First-principles data

[r2SCAN] BaCoP (space group P2_1/c, monoclinic): EFG tensor eigenvalue V_zz for Ba = -9.61 ×10²¹ V/m², electric field gradient asymmetry η at the barium nucleus = 0.17, magnitude of e²qQ/h at the Ba site = 54.9 MHz, highest NQR transition frequency for Ba = 27.6 MHz, EFG tensor eigenvalue V_zz for Co = -5.88 ×10²¹ V/m², electric field gradient asymmetry η at the cobalt nucleus = 0.77
[r2SCAN] Sc2ZrC2 (space group R-3m, rhombohedral): Sc 3d orbital occupancy per atom = 1.7, band center ε_3d − E_F of occupied Sc states = -1.99 eV, Zr 4d orbital occupancy per atom = 2.7, C 2p orbital occupancy per atom = 3.4, band center ε_2p − E_F of occupied C states = -2.39 eV
[r²SCAN+rVV10 shifted to the HSE06 gap] Cs3HgCl5 (space group Pnma, orthorhombic): RI (long-wavelength limit) = 1.70, electronic dielectric constant = 2.90, refractive index at 589 nm = 1.73, Δn (long-wavelength limit) = 0.041, double refraction for 589 nm light = 0.045, ν_d = 32
[HSE06] Co5AlO8 (space group R-3m): computed band-gap energy = 3.37 eV
[r²SCAN+U] BiCrWO6 (space group P4_2nm, tetragonal): absolute local spin moment on Cr including SOC = 2.43 μB
[r²SCAN+rVV10] Rb2Y2TeSe3 (space group P3m1): m*_DOS (electrons) = 1.4 m_0, electron effective density of states (Nc) at room temperature = 4e+19 per cm³, E_CB2 − E_CB1 = 0.20 eV, m_h* = 0.72 m_0, density of states effective mass of holes = 1.8 m_0, 300 K effective density of valence-band states N_V = 6.3e+19 per cm³
[r2SCAN] V5GaB2 (space group I4/mcm, tetragonal): real part of the dielectric function at 633 nm = 4.0, ε_2 at 633 nm = 22
[r2SCAN] Pt2PdIn (space group P2_1/m, monoclinic): DOS at E_F with SOC = 0.41 per eV per atom
[r²SCAN+rVV10] C18H13Br2Cl (space group C2, monoclinic): EFG tensor eigenvalue V_zz for Cl = 34.8 ×10²¹ V/m², electric field gradient asymmetry η at the chlorine nucleus = 0.13, magnitude of e²qQ/h at the Cl site = 68.7 MHz, highest NQR transition frequency for Cl = 34.4 MHz
[r2SCAN] Ga2GeO5 (space group Pnnm, orthorhombic): conduction-band effective mass = 0.32 m_0
[r2SCAN] Ca3Ni3Cu (space group Cmcm, orthorhombic) (remark: metallic, and in good metals electrons carry most of the heat): ratio of bulk to shear moduli (K/G) = 2.17, longitudinal wave speed c_L = 4.79 km/s, transverse acoustic velocity = 2.56 km/s, average sound velocity = 2.86 km/s, Debye temperature θ_D = 318 K, lower limit of lattice thermal conductivity = 0.77 W m-1 K-1
[r2SCAN] Sr2Ir2Si2B (space group C2/m, monoclinic): Bader volume averaged over Sr sites = 18.8 Å^3, Bader volume averaged over Ir sites = 27.1 Å^3, Bader volume averaged over Si sites = 19.9 Å^3, Bader volume averaged over B sites = 11.3 Å^3
[r2SCAN] YCuIn (space group P63/mmc): real part of the dielectric function at 633 nm = -6.0, ε_2 at 633 nm = 11
[r2SCAN] Pd5PbSi (space group P4/mmm, tetragonal): DOS at the Fermi level = 0.15 per eV per atom
[r2SCAN] RuAlSi (space group P-1): Bader volume averaged over Ru sites = 20.4 Å^3, Bader volume averaged over Al sites = 5.3 Å^3, Bader volume averaged over Si sites = 13.8 Å^3
[r2SCAN] Ti5ZnIn2 (space group I4/mmm): net spin moment = 0.00 μB per atom
[r²SCAN+rVV10] C2H8N2 (space group P2_1/c, monoclinic): EFG tensor eigenvalue V_zz for C = 1.96 ×10²¹ V/m², electric field gradient asymmetry η at the carbon nucleus = 0.31, EFG tensor eigenvalue V_zz for N = -8.73 ×10²¹ V/m², electric field gradient asymmetry η at the nitrogen nucleus = 0.31, magnitude of e²qQ/h at the N site = 4.32 MHz, highest NQR transition frequency for N = 3.57 MHz
[r2SCAN] Ba2AgAu3As4 (space group P-4m2): lightness in the CIE L*a*b* color space = 69, colour parameter a* = 1, b* coordinate in CIELAB colour space = -1, chroma in the CIE L*a*b* colour space = 2
[r²SCAN+U] Li7Ti5O12 (space group P1): effective mass of electrons (9° from the normal to the a–c plane) = 3.5 m_0, electron effective mass m_e* at 5° from a = 3.8 m_0, electron effective mass perpendicular to the ab plane = 20 m_0
[r2SCAN] ScCoSn (space group P4/nmm, tetragonal): absolute local spin moment on Co including SOC = 1.41 μB
[r²SCAN+rVV10] MnInSn2Se5 (space group Cmc2_1, orthorhombic): DOS at E_F with SOC = 0.15 per eV per atom
[r2SCAN] BaNiAs (space group P2_13, cubic): shortest Ni–As bond length = 2.34 angstrom, shortest Ba–Ni bond length = 3.07 angstrom
[r2SCAN] LaHfTa3O11 (space group C2, monoclinic): shortest Ta–O bond length = 1.93 angstrom, shortest Hf–O bond length = 2.05 angstrom, shortest La–O bond length = 2.44 angstrom
[r²SCAN shifted to the HSE06 gap] RbReF8 (space group P4/nmm, tetragonal): RI (long-wavelength limit) = 1.67, electronic dielectric constant = 2.80, refractive index at 589 nm = 1.70, Δn (long-wavelength limit) = 0.043, double refraction for 589 nm light = 0.043, ν_d = 30